- heavily doped Ge (Fd-3m) with S substituting for 0.781% of the host atoms (3.4×10²⁰ cm⁻³), neutral dopants arranged periodically, cell fixed to the undoped r2SCAN cell: r2SCAN (remark: not checked against measurements) calculated change in the band gap from the dopants' lattice strain alone -0.009 eV